crystal; space group; functional; result
cubic MgPtAgZn; F-43m; DFT (r2SCAN); "states at the Fermi level per eV per atom of its element (Pt 5d) 0.22; states at the Fermi level per eV per atom of its element (Ag 4d) 0.040; states at the Fermi level per eV per atom of its element (Zn 3d) 0.006"
tetragonal V2WMn3; P4/mmm; DFT (r2SCAN); "colour CIELAB (L*) 75; colour CIELAB (a*) 1; colour CIELAB (b*) 0.00; colour CIELAB (C*) 1"
monoclinic C6H6AgNO2; P2_1/c; r2SCAN+rVV10 shifted to the HSE06 gap; "refractive index at long wavelengths 1.82; electronic permittivity 3.31; refractive index at 589 nm 1.87; birefringence at long wavelengths 0.358; birefringence at 589 nm 0.394; Abbe number 23"
monoclinic Y4SbTe2S; P2/m; r2SCAN+rVV10; "absorption of a small sphere in water (400 to 700 nm) 18 μm²/μm³; absorption of a small sphere in water (700 to 1350 nm) 13 μm²/μm³"
tetragonal CaPdBi2; P4/nmm; r2SCAN+rVV10; "electrons per atom (filled shells, Pd 4d) 9.4; band centre from the Fermi level (filled shells, Pd 4d) -3.11 eV; electrons per atom (filled shells, Bi 6s) 1.8; band centre from the Fermi level (filled shells, Bi 6s) -10.99 eV; electrons per atom (filled shells, Bi 6p) 3.6; band centre from the Fermi level (filled shells, Bi 6p) -2.64 eV"
NaCu2PdCl6; R-3; DFT (r2SCAN); "site moments (Cu) -0.12 μB; site moments (Pd) 0.85 μB; site moments (Cl) 0.05 μB"
orthorhombic Mg3Rh2In; Cmmm; DFT (r2SCAN); "elastic constant (C11) 168 GPa; elastic constant (C12) 22.6 GPa; elastic constant (C13) 69.1 GPa; elastic constant (C22) 179 GPa; elastic constant (C23) 88.8 GPa; elastic constant (C33) 147 GPa"
LiCeI4; P2/m; r2SCAN+rVV10; magnetisation 0.050 T
monoclinic SrCa2YS4; P2/m; DFT (r2SCAN); resistivity times mean free path along worst axis 32.5 ×10⁻¹⁶ Ω m²
tetragonal ordered Hf0.5Zr0.5PdCuIn; P-4m2; DFT (r2SCAN); states at Fermi level with spin-orbit coupling 0.36 per eV per atom
rhombohedral NaScIn2F6; R3m; r2SCAN shifted to the HSE06 gap; "refractive index at long wavelengths 1.80; electronic permittivity 3.23; refractive index at 589 nm 1.86; birefringence at long wavelengths 0.002; birefringence at 589 nm 0.004; Abbe number 19"
monoclinic DyNi2B2; C2/c; DFT (r2SCAN); resistivity times mean free path along worst axis 24.6 ×10⁻¹⁶ Ω m²